DFT results

## ThTe2I2 (space group C2/m)
r²SCAN+D4 results
energy required to release solid I: 0.72 eV per atom